{"formula": "corundum (Al₂O₃)", "case": "substitutional Ir on the Al site, charge +3, spin 3/2, about C3 symmetry, nucleus: Ir with 6 O at 1.87 to 1.94 Å, part of the defect and with the most spin", "xc": "r2SCAN on HSE06 geometries", "remark": "transition-metal guests' couplings missed their lab check; the orbital term is left out, and may be large; the isotropic part lacks core polarization; in a test radical the isotropic part was over 25% off the all-electron value", "anisotropic ¹⁹³Ir hyperfine constant b (A∥ = a + 2b) [MHz]": 0.15}